Computed values

* Pb3CdTe3S (Pmmm): r²SCAN average distance from Te to its 6 nearest neighbors 3.191 Å
* Fe2Ta2Te5Se (Pm): HSE06+D3(BJ) magnetic moment 0.6 μB/atom
* HfGaZn (Imma, no. 74), at the lattice parameters of HfGaAl: r2SCAN+SOC N(E) within ~0.2 eV of EF 0.511 states/eV per atom
* LiAg3 (Pm-3m, no. 221), at the lattice parameters of PtAg3: GGA-PBEsol (remark: doubtful) N(E) within ~0.2 eV of EF 0.335 states/eV per atom, Fermi velocity averaged over the Fermi surface 9.352 10⁵ m/s
* ordered Sn0.2Si0.8C (Imm2, no. 44): PET-OMat-S (machine-learned potential) (remark: without LO-TO splitting) ω_max(Γ) 845 cm-1
* FeBe3 (P4/mmm, no. 123): rev-vdW-DF2 (remark: not the ground state) magnetic moment 0.0 μB/atom
* Sc2Se3 (Pnma, no. 62): SevenNet-0 (machine-learned potential) atomic volume 21 Å³/atom
* Fe2Ga2Ge (P-3m1, no. 164): TM (remark: not the ground state) computed band-gap energy 0.0 eV